Computed values

Task: estimate the DFT-r2SCAN result for 197Au Mössbauer spectroscopy of Ti6IrAu (Pm-3, cubic).
Answer: nuclear quadrupole splitting of Au 0.11 mm/s, main component Vzz of the EFG tensor at Au 0.97 ×10²¹ V/m² and (Vxx − Vyy)/Vzz at the Au site 0.41

Task: estimate the r2SCAN+rVV10 result for 197Au Mössbauer spectroscopy of NaBaAuSnS4 (I-4, tetragonal).
Answer: nuclear quadrupole splitting of Au 3.30 mm/s, main component Vzz of the EFG tensor at Au 31.1 ×10²¹ V/m² and (Vxx − Vyy)/Vzz at the Au site 0.00

Task: estimate the DFT-r2SCAN result for 193Ir Mössbauer spectroscopy of Ir2NbSi (Cmcm, orthorhombic).
Answer: nuclear quadrupole splitting of Ir 1.46 mm/s, main component Vzz of the EFG tensor at Ir 9.30 ×10²¹ V/m² and (Vxx − Vyy)/Vzz at the Ir site 0.30

Task: estimate the DFT-r2SCAN result for 197Au Mössbauer spectroscopy of Au2SnGe (R-3m, rhombohedral).
Answer: nuclear quadrupole splitting of Au 0.34 mm/s, main component Vzz of the EFG tensor at Au 3.16 ×10²¹ V/m² and (Vxx − Vyy)/Vzz at the Au site 0.08

Q: What does DFT-r2SCAN give for 193Ir Mössbauer spectroscopy of Sc4IrPd2Sn (R-3m, rhombohedral)?
A: The nuclear quadrupole splitting of Ir is 1.19 mm/s, the main component Vzz of the EFG tensor at Ir is 7.73 ×10²¹ V/m² and the (Vxx − Vyy)/Vzz at the Ir site is 0.00.

Q: What does DFT-r2SCAN give for 197Au Mössbauer spectroscopy of Mg8Pt2Au (Immm, orthorhombic)?
A: The nuclear quadrupole splitting of Au is 1.68 mm/s, the main component Vzz of the EFG tensor at Au is 13.8 ×10²¹ V/m² and the (Vxx − Vyy)/Vzz at the Au site is 0.99.

Task: estimate the DFT-r2SCAN result for 197Au Mössbauer spectroscopy of Mg5Au (Cmmm, orthorhombic).
Answer: nuclear quadrupole splitting of Au 0.64 mm/s, main component Vzz of the EFG tensor at Au 6.03 ×10²¹ V/m² and (Vxx − Vyy)/Vzz at the Au site 0.18

Q: What does DFT-r2SCAN give for the 193Ir Mössbauer spectrum of Sc11Ir4Al9 (Cmmm)?
A: The nuclear quadrupole splitting of Ir is 5.06 mm/s, the main component Vzz of the EFG tensor at Ir is 28.7 ×10²¹ V/m² and the (Vxx − Vyy)/Vzz at the Ir site is 0.97.

Q: What does r2SCAN+rVV10 give for the 197Au Mössbauer spectrum of BaAu2AsSe4 (I222)?
A: The nuclear quadrupole splitting of Au is -4.03 mm/s, the main component Vzz of the EFG tensor at Au is -38.0 ×10²¹ V/m² and the (Vxx − Vyy)/Vzz at the Au site is 0.08.

Q: What does DFT-r2SCAN give for 197Au Mössbauer spectroscopy of Sr5AuP (P21/m, monoclinic)?
A: The nuclear quadrupole splitting of Au is -1.80 mm/s, the main component Vzz of the EFG tensor at Au is -16.6 ×10²¹ V/m² and the (Vxx − Vyy)/Vzz at the Au site is 0.34.

Task: estimate the DFT-r2SCAN result for 197Au Mössbauer spectroscopy of LaAuSn2 (P21/m, monoclinic).
Answer: nuclear quadrupole splitting of Au -1.86 mm/s, main component Vzz of the EFG tensor at Au -17.2 ×10²¹ V/m² and (Vxx − Vyy)/Vzz at the Au site 0.35

Task: estimate the DFT-r2SCAN result for 197Au Mössbauer spectroscopy of BaAuZn (P-6m2, hexagonal).
Answer: nuclear quadrupole splitting of Au 2.90 mm/s, main component Vzz of the EFG tensor at Au 27.3 ×10²¹ V/m² and (Vxx − Vyy)/Vzz at the Au site 0.00